DFT results

Within rSCAN, NaLi$_{3}$Nb$_{4}$O$_{12}$ (No. 146) (remark: doubtful: it includes the strain energy of another functional's geometry) is found to have an energy relative to the composition-weighted average of LiNbO$_{3}$ and NaNbO$_{3}$ in their R3c forms of 14.18 meV per atom.